## monoclinic PbCd5S3Se3 [Cm, no. 8], neutral vacant sulfur site (Va(S)) (next to 2 Cd and 2 Pb), 36 atoms per supercell
r²SCAN results
mean outward relaxation of the nearest neighbours around the defect: -0.471 Å
max. displacement of host atoms: 0.735 Å

## trigonal Sc6PdSi2 [P31m, no. 157], neutral antisite palladium on the scandium sublattice (Pd(Sc)) (4-fold site), 27 atoms per supercell
HSE results
density of states within about 0.4 eV of the Fermi energy: 0.737 states/eV per atom

## monoclinic TaSiC2 [Cm, no. 8]
GGA-PBEsol results
density of states within about 0.4 eV of the Fermi energy: 0.322 states/eV per atom

## Ba2LaNbO6 [R-3], Ti substituting for Nb, 1 in 4
DSH results
calculated widest band gap in the vicinity of the Fermi level: 3.298 eV
total magnetization of the cell: 1 μB
largest on-site spin moment: 0.177 μB

## cubic VIrCoGa [F-43m, no. 216], gold-for-cobalt substitution (Au(Co)), sublattice concentration 1/8
TM results
density of states within about 0.4 eV of the Fermi energy: 0.559 states/eV per atom
degree of spin polarisation around E_F: 53.84 %
total magnetization of the cell: 15.65 μB
largest on-site spin moment: 1.491 μB

## tetragonal Ca4LaSe5 [I4/mmm, no. 139], neutral vacant selenium site (Va(Se)) (next to 6 Ca), 30-atom supercell, elemental reference states
r²SCAN results
formation energy: 5.17 eV

## Pd2In [C2/m]
r2SCAN+rVV10 results
mean atomic volume: 16.3 Å³/atom

## rhombohedral SrNiCuSi(11-20) surface [R3m, no. 160], film thickness 6.1 Å
LDA results
remark: doubtful: it includes the strain energy of another functional's geometry
surface energy σ: 1.62 J/m²

## tetragonal MgY2Cu2 [P4/mbm, no. 127]
SCAN+rVV10 results
remark: doubtful
density of states within about 0.2 eV of the Fermi energy: 0.944 states/eV per atom

## YCo4Sn6 [I-42m]
OFR2 results
remark: doubtful: it includes the strain energy of another functional's geometry
formation enthalpy: -0.24 eV atom⁻¹

## V3W4C2N5 [P3m1], Si substituting for C (site 1 of 2), 25% Si
HSE results
density of states within about 0.4 eV of the Fermi energy: 0.280 states/eV per atom

## Ca4Pt3 [R-3m]
r²SCAN results
mean atomic volume: 23.8 Å³/atom